Computed values

Crystal & Space group & Functional & Density [g cm⁻³] & Mean nearest-neighbour distance [Å] & Cell parameter a [Å] & Average Sr-site bond length (16 nearest neighbors) [Å] \\
\hline
Ir$_4$YSr & F-43m & r2SCAN meta-GGA & 14.23 & 2.845 & 7.613 & 3.192 \\